{"compound": "C3H4AgN3", "space_group": "Pna21", "method": "r2SCAN+rVV10", "elastic constant C44 [GPa]": 5.8, "elastic constant C55 [GPa]": 5.6, "elastic constant C66 [GPa]": 9.6}
{"compound": "TiNiAu2", "space_group": "Pmmn", "method": "r²SCAN", "elastic constant C11 [GPa]": 275, "elastic constant C12 [GPa]": 131, "elastic constant C13 [GPa]": 122, "elastic constant C22 [GPa]": 282, "elastic constant C23 [GPa]": 134, "elastic constant C33 [GPa]": 249}